Calculated properties

| Crystal | Method | Remark | Electron barrier [eV] | Hole barrier [eV] |
|---|---|---|---|---|
| BP(110) with a LaTe(100) overlayer, coincidence cell 2 | r2SCAN+rVV10 with HSE06 band edges | this method failed a lab check: a barrier's change between two metals on one substrate | 0.983 | 0.968 |
| P63/mmc Ta2AlC(0001) on I-42d AgAlSe2(103) | r2SCAN+rVV10 with HSE06 band edges | this method failed a lab check: a barrier's change between two metals on one substrate | 1.11 | 1.20 |
| Mg(10-10)/1L MoSi2N4 contact | r2SCAN+rVV10 with HSE06 band edges | this method failed a lab check: a barrier's change between two contacts, against spectra | 0.0581 | 2.32 |
| Fm-3m TiN(100) on F-43m BeTe(100) | r2SCAN+rVV10 with HSE06 band edges | this method failed a lab check: a barrier's change between two metals on one substrate | 1.73 | 0.656 |